scalar-relativistic PBE0 gives the I + Cs system (two neutral atoms in free space) (most stable electronic state found, E = 0 for the dissociated atoms) (remark: not checked against measurements) an E_int at R = 1.4 Å of 85.57 eV, an E_int at R = 1.5 Å of 61.77 eV, an E_int at R = 1.6 Å of 44.82 eV, an E_int at R = 1.8 Å of 23.50 eV, an E_int at R = 2 Å of 11.39 eV and an E_int at R = 2.2 Å of 4.383 eV.